Simulation summary

Q: What does rSCAN give for a sheet of FeGaO2I2?
A: The calculated band gap is 0.52 eV.